Computed values

1. a-In–Ga–Zn–O with cation ratio In:Ga:Zn = 1:1:2, 18 Ga atoms, melt-quench model no. 7, without defects: r2SCAN meta-GGA (remark: not checked against measurements; a learned potential made the glass) mean initial-state Ga 1s binding-energy shift (of the 17 bonded to 4 O, relative to the mean of all) -0.01 eV